First-principles data

amorphous InGaZnO₄ generated with a cooling rate of 270 K/ps, O atom (bonded to 1 In, 1 Ga and 2 Zn; 3.67 Å from the defect) at an O vacancy (charge 0; the missing O was bonded to 1 In and 2 Zn; nearest metals Zn at 1.7 Å, Zn at 1.7 Å, In at 2.5 Å, Ga at 3.6 Å and Zn at 3.6 Å) by r2SCAN meta-GGA (remark: such values missed their lab check; a learned potential made the glass) → ¹⁷O QCC (C_Q) 1.49 MHz, quadrupolar asymmetry 0.89
the reaction NH2N* → NHN* + H* on Ni(111) by harmonic transition-state theory on optB88-vdW//rev-vdW-DF2 (remark: the same calculation in rev-vdW-DF2 missed its lab check on barriers) → decadic logarithm of the forward rate coefficient in s⁻¹ at 200 °C 1.2, decadic logarithm of the forward rate coefficient in s⁻¹ at 300 °C 3.2, decadic logarithm of the forward rate coefficient in s⁻¹ at 400 °C 4.6, log10 k_b (s⁻¹ per site, unit coverages) at 300 °C 3.4
cyclo[C(CH2CH3)CH2CH2CH2CH] adsorbed on Ru(10-15) by detailed balance with unit sticking on optB88-vdW//rev-vdW-DF2 (remark: the same calculation in rev-vdW-DF2 missed its lab check on binding energies) → log10 of the desorption rate constant in s⁻¹ at 200 °C -4.2, log10 of the desorption rate constant in s⁻¹ at 300 °C -0.3, log10 of the desorption rate constant in s⁻¹ at 400 °C 2.4
aqueous half-reaction [Fe(OH)4]⁻ + H⁺ + e⁻ ⇌ [Fe(OH)3(H2O)]⁻ by ωB97M-V/SMD//B3LYP-D4 with no outer waters (remark: this method missed its lab check; the method's mean absolute error on like measurements is 0.49 V) → standard redox potential (vs. SHE) 0.10 V
the aqueous equilibrium [NbO(OH)4(H2O)]⁻ + HF ⇌ [NbOF(OH)3(H2O)]⁻ + H2O by ωB97M-V/SMD//B3LYP-D4 with 12 explicit outer waters (remark: not checked against measurements, and ωB97M-V/SMD's mean absolute error on binding constants is 1.8 log units) → log_10 K (25 °C) 5.7, standard Gibbs energy of reaction (Δ_rG°) at 25 °C -32.8 kJ mol⁻¹
w-AlN, substitutional hydrogen impurity at the nitrogen site (H_N), charge +2, no free-carrier scattering, 1e20 defects/cm³ by PBEsol (partly with r2SCAN force constants) + T-matrix and Boltzmann transport (remark: the same calculation in r2SCAN missed its lab check on dopants that give free carriers) → average mass-only phonon-defect scattering rate at 2 THz 0.029 ns⁻¹, average mass-only phonon-defect scattering rate at 3 THz 0.14 ns⁻¹, average mass-only phonon-defect scattering rate at 4 THz 0.40 ns⁻¹, average mass-only phonon-defect scattering rate at 6 THz 1.9 ns⁻¹, average mass-only phonon-defect scattering rate at 8 THz 8.1 ns⁻¹, average mass-only phonon-defect scattering rate at 12 THz 5.7 ns⁻¹
NH₂* → NH* + H* step on the Si-terminated PtSi(011) slab (axes b < a < c) by harmonic transition-state theory on optB88-vdW//rev-vdW-DF2 (remark: the same calculation in rev-vdW-DF2 missed its lab check on barriers; the surface itself rearranges) → log10 k_b (s⁻¹ per site, unit coverages) at 300 °C 3.2
an N vacancy near the interface of SiO2 on Si3N4, 6.2 Å into the amorphous Si3N4 from interface 2, at a site bonded to 3 Si by HISS (remark: one site in one model; the glass itself may hold the carrier; not converged with the cell's size; the same calculation in HSE06 missed its lab check) → -3/-4 trap level above the valence band edge of amorphous Si₃N₄ 5.10 eV